{"compound": "Cs₂GaO₂", "space_group": "Ibam", "method": "DFT-r2SCAN", "remark": "the magnetic order is undecided", "maximum magnetic moment on an individual atom [Bohr magnetons]": 0.01, "saturation magnetisation μ_0M_s [T]": 0.01, "magnitude of the spin polarization at the Fermi level [%]": 1}